Simulation summary

## 4H-silicon carbide, La_C center, polytype 4H, h site of the C sublattice, charge q = -1, relaxed geometry with off-site La
HSE06 results
remark: from a small supercell, whose images affect the defect strongly
La–Si distance (4th nearest Si among the neighbors of La and of its original site): 2.72 angstrom
stretching constant k(La–Si) for the 4th nearest Si among atoms neighboring La or its starting site: 10.4 eV/Å²
d(La–C) for the 3rd–4th closest C atoms among the neighbours of La and of its original site: 2.73 angstrom
longitudinal spring constant between lanthanum and its 3rd through 4th nearest carbon atoms among the neighbors of its relaxed and initial positions: 1.1 eV/Å²